DFT results

At the GFN1-xTB (tight binding) level, Sn₄CSi₃ (Amm2, orthorhombic) shows a volume of 23 Å³ per atom. According to DFT-r2SCAN, Ag₂CuSnTe₄ (Aem2, orthorhombic) has a computed band gap of 0.0 eV. At the r2SCAN+D3(BJ)-ATM level, C₈H₁₀ClNO (P1̄, triclinic) shows an electron effective mass of 2.85 electron masses. According to DFT-HSE06, PbMgSn₂S₄ (Cmmm, orthorhombic) (keeping the PbMgSn₂Se₄ lattice) has a computed band gap of 0.2 eV. At the rSCAN level, Sn₂As₂Te₅ (P3̄m1, trigonal) (biaxial ε_∥ = -1.5%, (0001) plane) shows a computed band gap of 0.2 eV. According to DFT-r2SCAN, Co6Al5Ga3 (Pm) (Pm order with 58% unlike pairs) has a density of states within about 0.4 eV of the Fermi level of 0.664 states/eV per atom and an energy relative to the Pm order with 75% unlike pairs of 2.452 meV/atom. At the MS-PBEl level, Zr₂Ti₃Ge₄ (P2₁/c, monoclinic) shows a density of states within about 0.4 eV of the Fermi level of 0.593 states/eV per atom. At the TPSS level, LiCuZnHfS4 (P222) (+1% uniaxial strain along [010]) shows a hole mass (harmonic mean over directions) of 1.417 m_e. According to sX-LDA, Rb₂ZnSnTe₄ (I4̄2m, tetragonal) ([001] axis strained uniaxially by -1%) has an electron effective mass of 0.35 electron masses. According to DFT-HSE06, CaIn₂SiO₆ (Cc, monoclinic) has a volume of 13 Å³ per atom. According to DFT-r2SCAN, HfGeO₄ (I4̄m2, tetragonal) (keeping the TiGeO₄ lattice) has an elastic constant C33 of 334.7 GPa, an elastic constant C44 of 9.96 GPa and a Poisson's ratio (Hill average) of 0.436. At the DFT-PBEsol level, PtNiCu2Al6 (P3m1) (+0.5% biaxial strain in the (0001) plane) shows a volume of 15 Å³ per atom.